HSE06 gives a regular Si-Si bond near the interface of SiO2 on Si0.75Ge0.25(001) strained to Si (1.6 Å into the Si0.75Ge0.25 from interface 1) (remark: one site in one model; one charge is only metastable; this method missed its lab check) a transition level above valence band of Si0.75Ge0.25 (+2/+1) of -0.30 eV, a transition level above valence band of Si0.75Ge0.25 (+2/0) of -0.71 eV and a transition level above valence band of Si0.75Ge0.25 (+1/0) of -1.12 eV.